Computed values

transition-state theory on r²SCAN+rVV10 run on bare W(110) surface, HfCl4 adsorbed on a full inhibitor layer of phenylphosphonic acid (bound by PhPO3H2 → PC6H6O3* + ½ H2; 2.0 per nm²), at a gas pressure of 10 Pa, in a 1.48 nm² simulation cell (remark: not checked against measurements; with estimated vibrations) finished: log10 of the fractional coverage of physisorbed or chemisorbed intact molecules in equilibrium with the gas at 250 °C, not counting reactions = -0.4
HSE06-D3(BJ)//r²SCAN+rVV10 run on a-HfO₂ with an OH site density of 6.7 sites/nm², reaction [C5H7O2]* + Hf(NO3)4 → NO3* + [C5H7O2]Hf(NO3)3* at a full inhibitor layer of acetylacetone (enol) (bound by Hacac + OH* → C5H7O2* + H2O; 3.3 per nm²), 1.19 nm² supercell (remark: not checked against measurements; one patch of a glass that a learned potential made) finished: reaction energy from the separated reactants to the adsorbed products = -0.83 eV
rev-vdW-DF2//r²SCAN+rVV10 run on TiN(111), with a full layer of O in the places of the next N, and H on one O in three, carrying the product of O-H* + MoO2Br2 → O-MoO2Br* + HBr, reaction MoO2Br* + H2 → MoHO2* + HBr, 0.93 nm² cell (remark: not checked against measurements; a structure isn't fully relaxed) finished: reaction energy from the separated reactants to the adsorbed products = 1.13 eV, ΔEr for non-interacting reactants going to non-interacting products = 1.43 eV, by-product desorption energy = 0.30 eV
transition-state theory on optB88-vdW//r²SCAN+rVV10 run on amorphous SiO₂ with a methylated surface, used as a model of SiOCH, having 2.8 Si-CH₃ and 1.4 OH per square nanometer, reaction O-[C3H9Si]* + Cu(dmap)2 → O-Cu(dmap)* + [C3H9Si]dmap (Cu(dmap)2 = bis(1-dimethylamino-2-propoxo)copper) at a full inhibitor layer of (dimethylamino)trimethylsilane (bound by SiMe3(NMe2) + H* → SiC3H9* + C2H7N; 0.7 per nm²), at a gas pressure of 10 Pa, in a 1.45 nm² simulation cell (remark: not checked against measurements; one patch of a glass that a learned potential made; the slab may have a lower form; with estimated vibrations) finished: log10 of the net turnover frequency in s⁻¹ at 150 °C, neglecting competing reactions = -7.8, log10 of the net turnover frequency in s⁻¹ at 250 °C, neglecting competing reactions = -6.9, log10 of the net turnover frequency in s⁻¹ at 350 °C, neglecting competing reactions = -6.2
transition-state theory on rev-vdW-DF2//r²SCAN+rVV10 run on bare Ru(0001), reaction Ru(EtCp)2 → C14H17Ru* + H* (by C-H scission; Ru(EtCp)2 = bis(ethylcyclopentadienyl)ruthenium) at a full inhibitor layer of pinacolborane (bound by HBpin → BC6H12O2* + ½ H2; 2.5 per nm²), 1.57 nm² cell, gas at 10 Pa (remark: not checked against measurements; assumes that the H is carried off; with estimated vibrations) finished: log10 of the net turnover frequency in s⁻¹ at 150 °C, neglecting competing reactions = -16.1, log10 of the net turnover frequency in s⁻¹ at 250 °C, neglecting competing reactions = -13.3, log10 of the net turnover frequency in s⁻¹ at 350 °C, neglecting competing reactions = -11.4
transition-state theory on rev-vdW-DF2//r²SCAN+rVV10 run on bare Cu(111), reaction RuCpEt(CO)2 → Ru(C5H5)Et(CO)* + CO* (RuCpEt(CO)2 = dicarbonyl(cyclopentadienyl)(ethyl)ruthenium) at a full inhibitor layer of butanethiol (bound by BuSH → C4H9S* + ½ H2; 6.1 per nm²), 1.48 nm² cell, gas at 10 Pa (remark: not checked against measurements; a surface atom is drawn up, over an unknown barrier; from a constrained structure, not a true saddle; its electronic state is in doubt; the final products' energy is unknown; with estimated vibrations) finished: log10 of the net turnover frequency in s⁻¹ at 150 °C, neglecting competing reactions = -42.9, log10 of the net turnover frequency in s⁻¹ at 250 °C, neglecting competing reactions = -35.1, log10 of the net turnover frequency in s⁻¹ at 350 °C, neglecting competing reactions = -29.7